First-principles data

Formula, Case, Theory, Remark, Result
densified glassy SiO2, "one H2O molecule, transition state at a single cell's bottleneck: centre to nearest atom of the empty glass 1.91 Å, ring composition 10 Si and 10 O, shortest guest–glass separation H···O 1.69 Å", r2SCAN+rVV10, the glass is a bond-switching model, harmonic wavenumber of the guest with the glass held still (7th highest mode) 360 cm-1; harmonic wavenumber of the guest with the glass held still (8th highest mode) 290 cm-1
"OH-containing amorphous SiO2 (OH/Si molar ratio 1/6, cell composition Si36O75H6)", "one Kr atom, saddle point at a single cell's diffusion bottleneck, whose center is 0.87 Å from the closest atom of the guest-free glass, closest contact d(Kr–H) = 2.74 Å", r2SCAN+rVV10, the glass is a bond-switching model, harmonic wavenumber of the guest with the glass held still (highest mode) 140 cm-1; harmonic wavenumber of the guest with the glass held still (2nd highest mode) 60 cm-1
"organosilicate glass (SiCOH) in porous form (methyl:Si = 2:3, cell formula Si27C18O45H54)", "one N2 molecule, most stable site in a single supercell, center 3.17 Å from the nearest unperturbed host atom, shortest guest–host distance d(N–H) = 2.91 Å, static", r2SCAN+rVV10, the glass is a bond-switching model, harmonic wavenumber of the guest with the glass held still (highest mode) 2500 cm-1; harmonic wavenumber of the guest with the glass held still (2nd highest mode) 80 cm-1; harmonic wavenumber of the guest with the glass held still (3rd highest mode) 70 cm-1; harmonic wavenumber of the guest with the glass held still (4th highest mode) 60 cm-1; harmonic wavenumber of the guest with the glass held still (5th highest mode) 50 cm-1
methyl-terminated OSG (SiCOH) with Me/Si ≈ 0.33 (Si30C10O55H30 cell), "one H2O molecule, most stable site in a single supercell, center 2.31 Å from the nearest unperturbed host atom, shortest guest–host distance d(H–O) = 1.99 Å, static", r2SCAN+rVV10, the glass is a bond-switching model, harmonic wavenumber of the guest with the glass held still (7th highest mode) 150 cm-1; harmonic wavenumber of the guest with the glass held still (8th highest mode) 120 cm-1; harmonic wavenumber of the guest with the glass held still (9th highest mode) 80 cm-1
amorphous silicon oxycarbide with 9% C and no H (modelled as Si42C10O64), "one NO molecule, at one cell's lowest site, centred 2.91 Å from the nearest atom of the undisturbed glass, closest contact N to O 2.97 Å, at rest", r2SCAN+rVV10, the glass is a bond-switching model; the search can miss sites where the gas takes an electron or reacts, harmonic wavenumber of the guest with the glass held still (highest mode) 1990 cm-1; harmonic wavenumber of the guest with the glass held still (2nd highest mode) 150 cm-1; harmonic wavenumber of the guest with the glass held still (3rd highest mode) 90 cm-1; harmonic wavenumber of the guest with the glass held still (4th highest mode) 80 cm-1; harmonic wavenumber of the guest with the glass held still (5th highest mode) 50 cm-1; harmonic wavenumber of the guest with the glass held still (6th highest mode) 40 cm-1
phosphosilicate glass (PSG) with P:Si = 1:8 (Si32P4O74 model), "one triplet O2 molecule, at one cell's bottleneck, in a ring of 9 Si, 1 P and 10 O atoms, centred 2.06 Å from the nearest atom of the undisturbed glass, closest contact O to O 2.51 Å, at the transition state", r2SCAN+rVV10, the glass is a bond-switching model; the search can miss sites where the gas takes an electron or reacts, harmonic wavenumber of the guest with the glass held still (highest mode) 1630 cm-1; harmonic wavenumber of the guest with the glass held still (2nd highest mode) 290 cm-1; harmonic wavenumber of the guest with the glass held still (3rd highest mode) 240 cm-1; harmonic wavenumber of the guest with the glass held still (4th highest mode) 160 cm-1; harmonic wavenumber of the guest with the glass held still (5th highest mode) 140 cm-1
non-crystalline Si4O5N2, "one H2 molecule, transition state for passage through the bottleneck of one cell (ring of 7 Si, 3 N and 4 O), centred 2.22 Å from the nearest atom of the undeformed glass, tightest contact H to O at 2.25 Å", r2SCAN+rVV10, a learned potential made the glass, harmonic wavenumber of the guest with the glass held still (highest mode) 4400 cm-1; harmonic wavenumber of the guest with the glass held still (2nd highest mode) 720 cm-1; harmonic wavenumber of the guest with the glass held still (3rd highest mode) 560 cm-1; harmonic wavenumber of the guest with the glass held still (4th highest mode) 420 cm-1; harmonic wavenumber of the guest with the glass held still (5th highest mode) 280 cm-1
"amorphous Si28B6P4O75 (BPSG, 3 B : 2 P : 14 Si)", "one NO molecule, saddle-point configuration, bottleneck ring of one model cell (4 Si, 1 B, 2 P, 7 O), center-to-nearest-atom distance 1.88 Å in the undisturbed glass, minimum contact distance 2.33 Å (N···O)", r2SCAN+rVV10, the glass is a bond-switching model; the search can miss sites where the gas takes an electron or reacts, harmonic wavenumber of the guest with the glass held still (highest mode) 1940 cm-1; harmonic wavenumber of the guest with the glass held still (2nd highest mode) 340 cm-1; harmonic wavenumber of the guest with the glass held still (3rd highest mode) 270 cm-1; harmonic wavenumber of the guest with the glass held still (4th highest mode) 240 cm-1; harmonic wavenumber of the guest with the glass held still (5th highest mode) 190 cm-1